Computed values

formula	method	remark	result
cubic ZnS (110)/rhombohedral MgPdF$_{6}$ (01-12) interface	r2SCAN+rVV10	-	work of separation 0.56 J/m²; shortest distance across 2.03 Å; interface dipole -1.16 eV
orthorhombic perovskite GdGaO$_{3}$ (001) deposited on trigonal CaMg$_{2}$Bi$_{2}$ (10-11)	r2SCAN+rVV10 with HSE06 band edges	4f levels left out	valence offset (film less substrate) -4.50 eV; conduction offset (film less substrate) 0.75 eV
Si (001)–Mn$_{3}$GaC interface	r2SCAN with HSE06 band edges	this method failed its lab check	electron barrier 0.31 eV; hole barrier 0.81 eV
Er3Si5 on Si(111), with segregated Ag	r2SCAN with HSE06 band edges	this method failed its lab check; 4f levels left out	electron barrier 0.18 eV; hole barrier 0.94 eV
tetragonal Hf$_{3}$Ge$_{2}$ (110)/tetragonal Pt$_{2}$Si (101) interface	r2SCAN+rVV10	-	work of separation 3.48 J/m²; shortest distance across 2.43 Å; contact potential -0.63 eV
hexagonal TaS$_{2}$ (0001)/cubic ScAl$_{3}$ (111) interface	r2SCAN+rVV10	-	work of separation 1.75 J/m²; shortest distance across 2.41 Å; contact potential 1.77 eV
I4/mmm Gd2BiO2(001) on Fm-3m ZrO2(110)	r2SCAN+rVV10 with HSE06 band edges	this method failed a lab check: a barrier's change between two metals on one substrate; 4f levels left out	electron barrier 0.35 eV; hole barrier 4.64 eV
rhombohedral BaNiF$_{6}$ (11-20)/orthorhombic BaAu$_{2}$P$_{4}$ (001) interface	r2SCAN+rVV10	-	shortest distance across 1.63 Å
CdZnTe$_{2}$ (001)–NiAl interface	r2SCAN meta-GGA	-	interface energy 1.38 J/m²
α-Ti$_{3}$AlC$_{2}$ (0001)/orthorhombic Al$_{4}$CO$_{4}$ (110) interface	r2SCAN+rVV10	this method failed a lab check: work of separation	work of separation 1.79 J/m²
AlGaN$_{2}$ (10-10)–CaAl$_{2}$ interface	r2SCAN meta-GGA	-	interface energy 1.16 J/m²
cubic Ba$_{2}$MgWO$_{6}$ (110) deposited on orthorhombic CsS (011)	r2SCAN+rVV10 with HSE06 band edges	-	valence offset (film less substrate) -2.40 eV; conduction offset (film less substrate) -0.81 eV